MACE-MPA-0 (machine-learned potential) run on V2MoFe in F-43m finished: longitudinal speed of sound in a polycrystal = 6.430 km/s, transverse speed of sound in a polycrystal = 2.854 km/s, elastic Debye temperature = 402.9 K
PET-OMAD-S (machine-learned potential) run on LiCu2Si in Fm-3m, at 15 GPa finished: longitudinal speed of sound in a polycrystal = 6.436 km/s, transverse speed of sound in a polycrystal = 3.310 km/s, elastic Debye temperature = 507.5 K
PET-OMAD-S (machine-learned potential) run on CsAlH4 in F-43m finished: longitudinal speed of sound in a polycrystal = 2.525 km/s, transverse speed of sound in a polycrystal = 1.461 km/s, elastic Debye temperature = 178.7 K
SOGGA run on Mg3GeO in Pm-3m finished: longitudinal speed of sound in a polycrystal = 6.768 km/s, transverse speed of sound in a polycrystal = 4.151 km/s, elastic Debye temperature = 555.5 K
GGA-PBEsol run on BaSrMg4 in Imm2 finished: longitudinal speed of sound in a polycrystal = 3.632 km/s, transverse speed of sound in a polycrystal = 1.889 km/s, elastic Debye temperature = 195.7 K
LDA run on CsRbSiH6 in F-43m finished: longitudinal speed of sound in a polycrystal = 3.421 km/s, transverse speed of sound in a polycrystal = 1.837 km/s, elastic Debye temperature = 251.4 K
GGA-PBEsol run on MgCd2Ti3Ru3Ir3 in Imm2 finished: longitudinal speed of sound in a polycrystal = 5.155 km/s, transverse speed of sound in a polycrystal = 2.560 km/s, elastic Debye temperature = 348.0 K
MACE-MPA-0 (machine-learned potential) run on Co5Al3 in Im-3m finished: longitudinal speed of sound in a polycrystal = 6.746 km/s, transverse speed of sound in a polycrystal = 3.781 km/s, elastic Debye temperature = 556.4 K
GGA-PBEsol run on Bi2TaNbO8 in C2 finished: longitudinal speed of sound in a polycrystal = 5.123 km/s, transverse speed of sound in a polycrystal = 2.624 km/s, elastic Debye temperature = 372.0 K
PET-OMat-S (machine-learned potential) run on TiVMoIr in F-43m finished: longitudinal speed of sound in a polycrystal = 5.756 km/s, transverse speed of sound in a polycrystal = 3.092 km/s, elastic Debye temperature = 420.3 K
PET-MAD-S 1.6+D3(BJ) (machine-learned potential) run on FrCdCl3 in Pm-3m finished: longitudinal speed of sound in a polycrystal = 3.572 km/s, transverse speed of sound in a polycrystal = 1.934 km/s, elastic Debye temperature = 209.8 K
GGA-PBEsol run on BaScAgTe2Se in Cmcm finished: longitudinal speed of sound in a polycrystal = 3.613 km/s, transverse speed of sound in a polycrystal = 2.043 km/s, elastic Debye temperature = 224.2 K
GGA-PBEsol run on Y2AgHgGa4Al2 in C222 finished: longitudinal speed of sound in a polycrystal = 4.526 km/s, transverse speed of sound in a polycrystal = 2.477 km/s, elastic Debye temperature = 308.5 K
PET-OMAD-S (machine-learned potential) run on LiZnSb in F-43m finished: longitudinal speed of sound in a polycrystal = 4.067 km/s, transverse speed of sound in a polycrystal = 2.210 km/s, elastic Debye temperature = 267.0 K
MACE-MPA-0 (machine-learned potential) run on Sr2AgAl in Fm-3m finished: longitudinal speed of sound in a polycrystal = 3.504 km/s, transverse speed of sound in a polycrystal = 2.084 km/s, elastic Debye temperature = 216.9 K
GGA-PBEsol run on Sc2TiCu3 in Cmmm finished: longitudinal speed of sound in a polycrystal = 5.140 km/s, transverse speed of sound in a polycrystal = 2.379 km/s, elastic Debye temperature = 318.8 K
MACE-MPA-0 (machine-learned potential) run on LaAgGaIn in F-43m finished: longitudinal speed of sound in a polycrystal = 3.126 km/s, transverse speed of sound in a polycrystal = 1.330 km/s, elastic Debye temperature = 156.5 K
GGA-PBEsol run on Sc2CuRu in P4/mmm finished: longitudinal speed of sound in a polycrystal = 5.576 km/s, transverse speed of sound in a polycrystal = 2.939 km/s, elastic Debye temperature = 386.9 K
GGA-PBEsol run on ZnAlB4 in Immm finished: longitudinal speed of sound in a polycrystal = 8.515 km/s, transverse speed of sound in a polycrystal = 4.628 km/s, elastic Debye temperature = 748.7 K
r²SCAN run on Mg2PtAuSb2 in P-4m2 finished: longitudinal speed of sound in a polycrystal = 4.117 km/s, transverse speed of sound in a polycrystal = 2.206 km/s, elastic Debye temperature = 263.4 K
GGA-PBEsol run on Mg4La5Y3 in I4/mmm finished: longitudinal speed of sound in a polycrystal = 3.689 km/s, transverse speed of sound in a polycrystal = 2.179 km/s, elastic Debye temperature = 231.4 K
GGA-PBEsol run on NbTiAl in Imma finished: longitudinal speed of sound in a polycrystal = 6.551 km/s, transverse speed of sound in a polycrystal = 3.682 km/s, elastic Debye temperature = 479.6 K
HSE run on Lu3ScIn4 in I4/mmm finished: longitudinal speed of sound in a polycrystal = 3.561 km/s, transverse speed of sound in a polycrystal = 2.029 km/s, elastic Debye temperature = 231.1 K
GGA-PBEsol run on Pd3PtNi4Ge2Si2 in I4mm finished: longitudinal speed of sound in a polycrystal = 5.365 km/s, transverse speed of sound in a polycrystal = 2.583 km/s, elastic Debye temperature = 368.8 K